DFT results

crystal, symmetry, functional, result
Ga2Sb2Te5Se, Cm, r²SCAN+D3(BJ), calculated band gap Eg 0.83 eV
cesium lanthanum sulfide (CsLaS2), P63/mmc, DFT-HSE06, calculated minimum direct band gap 3.608 eV